Simulation summary

gallium nitride, complex formed by a substitutional Si impurity at the Ga site and the N self-interstitial, charge +1, spin 1/2, about Cs symmetry, nucleus: Ga with 4 N at 1.90 to 1.92 Å, 1.9 Å from the atom with the most spin, mean of 2 alike by PBEsol on HSE06 geometries -> ⁶⁹Ga quadrupole coupling constant 18.4 MHz, spin density integrated over the atom's Voronoi cell -0.002 electrons
beta-Ga2O3 (space group C2/m), Fe on Ga's site next to Mg on Ga's site, charge 0, spin 2, on the Ga site with 6 O at a mean 2.00 Å and the Ga site with 6 O at a mean 2.00 Å, about C1 symmetry, nucleus: Ga with 4 O at 1.82 to 1.88 Å, 3.33 Å from the atom with the most spin by r²SCAN on HSE06 geometries -> ⁶⁹Ga quadrupole coupling constant 17.7 MHz, spin density integrated over the atom's Voronoi cell 0.007 electrons